Simulation summary

1. CaK4O12Pu3 [Im-3m, #229]: r2SCAN shifted to the HSE06 gap linear absorption coefficient (direct transitions, 589 nm) 0.00 per μm, limiting efficiency of a 0.5-micrometre-thick solar cell based on the direct absorption spectrum 13.8 %
2. SnSr2 [Fm-3m, #225]: r2SCAN shifted to the HSE06 gap linear absorption coefficient (direct transitions, 589 nm) 15 per μm, limiting efficiency of a 0.5-micrometre-thick solar cell based on the direct absorption spectrum 29.6 %